r2SCAN run on InGaZnO4 (amorphous, quench rate = 270 K/ps), In atom (with a share of the trapped electrons; neighbours O at 2.17, 2.24, 2.26, 2.26 and 2.49 Å; nearest metal In at 2.95 Å; 4.81 Å from the defect) at an O vacancy holding one H (charge -1; as H on metal; the missing O was bonded to 2 In and 1 Ga; nearest metals Ga at 1.6 Å, In at 2.1 Å, In at 2.7 Å, Ga at 3.5 Å and Ga at 3.6 Å) (remark: not checked against measurements; a learned potential made the glass; it may ionize in a larger cell; metals trap two of the electrons, and in HSE06 such forms are almost never as stable as charge +1; without the cell's charged background, about 0.2 eV higher per unit of positive charge; with the core hole its sign may differ) finished: initial-state In 1s core-level binding energy shift relative to the In average in the defect-free film = 0.43 eV, initial-state In 1s core-level binding energy shift relative to the same atom in the defect-free structure = -0.05 eV